Si3H8* → SiH3SiHSiH3* + H* on CoSi2(111), Si-terminated, 1.3 iPr-amd nm⁻² precoverage, 1.49 nm² cell, iPr-amd: N,N'-diisopropylacetamidinate
functional: rev-vdW-DF2
length of the breaking Si-H bond in the transition state: 1.65 Å
imaginary frequency of the transition state (magnitude, rigid slab): 265 cm⁻¹
net atomic Bader charges summed over the adsorbate in the transition state: -0.21 e
ZPE(TS) − ZPE(reactant state): -0.09 eV

SiH3N(CH3)2* → SiH2N(CH3)2* + H* on the Ni-terminated δ-Ni2Si(100) surface (b < a < c setting) with 13.4 Si/nm² preadsorbed, 1.05 nm² surface supercell
functional: rev-vdW-DF2
remark: the surface itself rearranges
length of the breaking Si-H bond in the transition state: 1.65 Å
imaginary frequency of the transition state (magnitude, rigid slab): 357 cm⁻¹
net atomic Bader charges summed over the adsorbate in the transition state: -0.33 e
ZPE(TS) − ZPE(reactant state): -0.09 eV

the reaction Si3H8* → SiH3SiH2SiH2* + H* on Si-terminated C54-TiSi2(111) precovered with 3.7 N(CH3)2 per nm², 1.36 nm² cell
functional: rev-vdW-DF2
remark: the surface itself rearranges; the layer rearranges into a higher form than its reference, and a lower one may exist
length of the breaking Si-H bond in the transition state: 1.94 Å
imaginary frequency of the transition state (magnitude, rigid slab): 639 cm⁻¹
net atomic Bader charges summed over the adsorbate in the transition state: -0.98 e
ZPE(TS) − ZPE(reactant state): -0.12 eV

the reaction Si3H8* → SiH3SiH2SiH2* + H* on Si-terminated IrSi(011) (axes b < a < c) precovered with 8.9 Cl per nm², 1.57 nm² cell
functional: rev-vdW-DF2
remark: the saddle has no imaginary mode on a rigid slab; DFT didn't follow the whole path
length of the breaking Si-H bond in the transition state: 1.57 Å
net atomic Bader charges summed over the adsorbate in the transition state: 0.19 e
ZPE(TS) − ZPE(reactant state): 0.01 eV